Calculations on the (001) surface of CaZnSn (space group Pnma) (4.0 Å film) with hybrid DFT (HSE06) (remark: doubtful: it includes the strain energy of another functional's geometry) yield a specific surface energy of 0.72 J/m^2.
With DFT (r2SCAN), we obtain for the (010) surface of SrMgAu (space group Pnma) (6.7 Å film) a specific surface energy of 0.74 J/m^2.